Simulation summary

HSE06 predicts that RuOs3Al12 (space group P-6m2) has an energy of formation of -0.58 eV/atom. Boltzmann equation in PET-OMat, on a structure that the potential relaxed and DFT didn't gives cadmium ferrite (space group Fd-3m) (temperature: 300, grain: 50) a mean lattice thermal conductivity in grains of 50 nm at 300 K by the Boltzmann equation in a learned potential of 4.69 W/(m K). HSE06 gives Pt2B (space group P42/mnm) an energy of formation of -0.29 eV/atom. HSE06 gives germanium selenide (space group Pbam) (carriers: electrons) an electron mass in HSE06, in the lightest direction of 0.14 mₑ, an electron mass in HSE06, in the heaviest direction of 1.19 mₑ, an assured density-of-states mass of the electrons in HSE06 of 0.62 mₑ, a complexity factor of the electrons in HSE06 of 4, an assured complexity factor of the electrons in HSE06 of 4 and a least vertical distance from the electrons' band to the next, near its edge, in HSE06 of 0.06 eV. r2SCAN predicts that Pa2Si2O9 (space group Pmmn) has a volume of 15.0 Å³/atom. r2SCAN gives AlTa2O6 (space group P42/mnm) a volume of 10.7 Å³/atom. DD-r2SCANH with spin-orbit coupling predicts that LiInSeS (space group R3m) has a computed band gap of 2.15 eV. r2SCAN gives the (011) surface of BaIn2O4 (space group Pna21) a surface energy of 0.80 J/m2.